We ran DFT (LDA) on orthorhombic HfSb3 (Cmcm) and found that its density of states within about 0.4 eV of the Fermi level is 0.390 states/eV per atom.
We ran DFT (r2SCAN) on Pb substituting for Ag (12-fold site) in YAg8Al4 (C2/m) (1 in 16) and found that its density of states within about 0.4 eV of the Fermi level is 0.294 states/eV per atom.
We ran r2SCAN+D3(BJ)-ATM on a neutral Ba vacancy in Ba2Ag4SbAs3 (P-4m2) (30-atom cell) (remark: doubtful: the average over energy may be far from the value at the Fermi level itself, and can even change the other way) and found that its density of states within about 0.4 eV of the Fermi level is 0.387 states/eV per atom.
We ran DFT (PBEsol) on a neutral Au vacancy in AuGeAs2 (I-42d) (32-atom cell) and found that its density of states within about 0.4 eV of the Fermi level is 0.452 states/eV per atom.
When orthorhombic GaAlSc6O2 (Fmmm) is calculated with hybrid DFT (HSE06), the density of states within about 0.4 eV of the Fermi level is 0.401 states/eV per atom, the highest zone-centre vibration of the computed cell is 528.0 cm⁻¹ and the energy of mixing from Sc3GaO and Sc3AlO in the Pmmm structure is 1.686 meV/atom.
When a neutral yttrium vacancy in rhombohedral Cu2YMg4 (R-3m) (28-atom simulation cell) is calculated with hybrid DFT (HSE06), the density of states within about 0.4 eV of the Fermi level is 0.388 states/eV per atom.
When a substitutional platinum impurity at the iridium site in hexagonal Ir3Sr5O12 (P-62m) (1/6 substitution) is calculated with r2SCAN+D3(BJ), the density of states within about 0.4 eV of the Fermi level is 0.486 states/eV per atom.
We ran DFT (LDA) on tetragonal NbTaTi10Sb4 (I-42m) and found that its density of states within about 0.4 eV of the Fermi level is 1.405 states/eV per atom.
When La8SiSb5 (I-4) is calculated with hybrid DFT (HSE06), the density of states within about 0.4 eV of the Fermi level is 0.784 states/eV per atom.
When a neutral In vacancy (site 1 of 7) in In7N6As (P1) (28-atom cell) is calculated with r2SCAN+D4, the density of states within about 0.4 eV of the Fermi level is 0.095 states/eV per atom.
We ran HSE03 on I substituting for Se (site 2 of 4) in TiMo3Se8 (P-6m2) (1 in 24) and found that its density of states within about 0.4 eV of the Fermi level is 0.247 states/eV per atom.
We ran DFT (PBEsol) on a neutral C vacancy (site 3 of 7) in Ti2Nb3Ta2C7 (Cm) (42-atom cell) and found that its density of states within about 0.4 eV of the Fermi level is 0.328 states/eV per atom.
When Pd substituting for Ni in Zr2Pt3NiSi4 (P-4m2) (1 in 4) is calculated with hybrid DFT (HSE06), the density of states within about 0.4 eV of the Fermi level is 0.248 states/eV per atom.
We ran DFT (PBEsol) on tetragonal Mg2Sr2SiGe (P4mm) and found that its density of states within about 0.4 eV of the Fermi level is 0.168 states/eV per atom.
We ran r2SCAN+SOC on orthorhombic AgAu3La2 (Fmmm) and found that its density of states within about 0.4 eV of the Fermi level is 0.697 states/eV per atom.
We ran DFT (PBEsol) on tetragonal Ce2TeSeF2 (P4mm) and found that its density of states within about 0.4 eV of the Fermi level is 2.293 states/eV per atom, its spin polarisation near the Fermi level is 88.25 %, its largest spin moment on one atom is 0.950 μB and its energy of mixing from CeTeF and CeSeF in the P4/nmm structure is 25.95 meV/atom.